Simulation summary

* elemental silicon (Si), Zn-H pair (Zn_Si–Hᵢ), charge 0, spin 1/2, about C1 symmetry, nucleus: Si with 4 Si at 2.35 to 2.36 Å, 3.76 Å from the atom with the most spin: r2SCAN on HSE06 geometries (remark: probably depends on the cell's size; the isotropic part lacks core polarization) isotropic part of the ²⁹Si hyperfine tensor -9.34 MHz, b(²⁹Si) (A∥ = a + 2b) -3.42 MHz
* beta-trisilicon tetranitride, C-C pair (C_N–C_Si), charge +2, spin 1/2, on the N site with 3 Si at a mean 1.73 Å, about Cs symmetry, nucleus: Si with 3 N at 1.73 to 1.77 Å and 1 C at 1.95 Å, 1.95 Å from the atom with the most spin: r2SCAN on HSE06 geometries (remark: the isotropic part lacks core polarization) isotropic part of the ²⁹Si hyperfine tensor 53.6 MHz, b(²⁹Si) (A∥ = a + 2b) 2.72 MHz
* quartz (silicon(IV) oxide) in P3₂21, vacancy-vacancy pair (V_O–V_O), charge +1, spin 1/2, about C1 symmetry, nucleus: Si with 4 O at 1.58 to 1.81 Å, part of the defect, 4.85 Å from the atom with the most spin: DD-PBE0 on HSE06 geometries (remark: this charge is never the stable one; the isotropic part lacks core polarization) isotropic part of the ²⁹Si hyperfine tensor 0.08 MHz, b(²⁹Si) (A∥ = a + 2b) -0.17 MHz
* 4H-carborundum, F-N pair (F_C–N_C), 4H polytype, charge +1, spin 1/2, on the hexagonal site of C and the quasi-cubic site of C, about C1 symmetry, nucleus: Si with 3 C at 1.86 to 1.90 Å, with the most spin: r2SCAN on HSE06 geometries (remark: this charge is never the stable one; the isotropic part lacks core polarization) isotropic part of the ²⁹Si hyperfine tensor -446 MHz, b(²⁹Si) (A∥ = a + 2b) -53.2 MHz